First-principles data

Mg5 N2 Sb2 Sr1 (No. 139) was studied in PBEsol (remark: doubtful: the cell and its end members may not have kept one structure), where its enthalpy of mixing ΔH_mix from the Pm-3m end members Sr3NSb and Mg3NSb equals 58.40 meV per atom.